Calculated properties

compound & space group & system & functional & result & measured \\
\hline
WC-type molybdenum mononitride & P6̄m2, no. 187 & - & PBE+D3(BJ) & crystal density 9.195 g/cc; nearest-neighbor distance averaged over all atoms 2.169 Å; lattice constant a 2.845 Å; cell length c 2.834 Å; shortest Mo–X distance (X any atom) 2.169 Å & a = 2.87, c = 2.81 Å (Bh); MoN (hexagonal): density = 9.2 g/cm³ (298 K) \\
Na4PtO4 & I4/m & - & PBE & crystal density 4.688 g/cc; nearest-neighbor distance averaged over all atoms 2.113 Å; lattice constant a 7.261 Å; cell length c 4.718 Å; mean Pt-site bond distance (CN = 4) 1.959 Å & - \\
NiAs-type chromium antimonide & - & ferromagnetic (101̄0) planes stacked antiferromagnetically & PBE & crystal density 7.045 g/cc; nearest-neighbor distance averaged over all atoms 2.736 Å & CrSb (hexagonal, P63/mmc): density = 7.11 g/cm³ (298 K) \\
rocksalt zinc(II) oxide & Fm3̄m, no. 225 & - & rev-vdW-DF2 & crystal density 6.764 g/cc; nearest-neighbor distance averaged over all atoms 2.154 Å; lattice constant a 4.307 Å; shortest Zn–X distance (X any atom) 2.154 Å & density = 6.91 g/cm³ (rock salt), a = 4.28 Å (NaCl type) \\